Computed values

crystal & symmetry & case & theory & remark & density of states within about 0.4 eV of the Fermi level [states/eV per atom] \\
\hline
W2NbS4Se2 & Cm & Cl substituting for S (site 3 of 4), 25% Cl & DFT-LDA & doubtful: the average over energy may be far from the value at the Fermi level itself, and can even change the other way & 0.030 \\
PtMoTe4 & No. 187 & - & rev-vdW-DF2 & - & 0.452 \\
Mg2AgCuSb2 & No. 160 & Cd at the Cu position, on 1 of 4 sublattice sites & GGA-PBE & - & 0.187 \\
Lu2Zn17 & No. 166 & - & DFT-LDA & - & 0.241 \\